We ran HSE06 ΔSCF on r2SCAN+rVV10 geometries on a C atom (bonded to 3 H and C; one of 3 alike) of intact adsorbed dicobalt hexacarbonyl tert-butylacetylene on (1̄11)-oriented monoclinic HfO₂ after surface hydroxylation (2.3 × 10¹⁴ terminal and 2.3 × 10¹⁴ bridging OH groups/cm²) (adsorption density 0.76 nm⁻²) (remark: not checked against measurements; less sure, as electrons probably drifted into a level that the hole pulls down) and found that its core-level C 1s binding-energy shift (relative to C bonded to 3 H and C in gaseous CCTBA) is -0.03 eV.
We ran HSE06 ΔSCF on r2SCAN+rVV10 geometries on a C atom (in C6H18N3Zr; bonded to 3 H and N; one of 6 alike) of the adsorbed product of the step N-H* + Zr(NMe2)4 → N-Zr(NMe2)3* + HNMe2 on α-cristobalite SiO2(101) with 4.9 NH2 per nm² (coverage 0.61 per nm²) (remark: not checked against measurements; one of several forms of this termination; the surface is metastable, as it has a lower form; the product may have lower forms) and found that its C 1s CLS relative to gas-phase Zr(NMe2)4 reference (C bonded to 3 H and N, mean over 8 atoms) is -1.16 eV.
When a C atom (in C3H8N; bonded to 3 H and N) of reacted Hf(NEtMe)4 (split into C9H24HfN3 (on Mo and O) and C3H8N (on Mo)) on (110) surface of molybdenum with a 2×1 superstructure of oxygen in threefold hollows at half-monolayer coverage (adsorption density 0.55 nm⁻²) is calculated with RPBE ΔSCF on r2SCAN+rVV10 geometries (remark: not checked against measurements; other products may be lower), the core-level C 1s binding-energy shift (relative to C bonded to 3 H and N in gaseous Hf(NEtMe)4, a mean over 4 such atoms, after adding the adsorbate-free surface's work function) is -0.74 eV.
We ran r2SCAN ΔSCF on r2SCAN+rVV10 geometries on a C atom (in C2H7Si; bonded to 3 H and Si; one of 2 alike) of reacted SiHMe3 (split into C2H7Si (on N and Si) and CH3 (on Si)) on bare (0001) β-Si₃N₄ (adsorption density 0.67 nm⁻²) (remark: not checked against measurements; the surface is metastable, as it has a lower form; other products may be lower) and found that its core-level C 1s binding-energy shift (relative to C bonded to 3 H and Si in gaseous SiHMe3) is -0.02 eV, its initial-state part of the C 1s shift (relative to C bonded to 3 H and Si in gaseous SiHMe3) is 1.29 eV and its final-state (screening) part of the C 1s shift (relative to C bonded to 3 H and Si in gaseous SiHMe3) is -1.31 eV.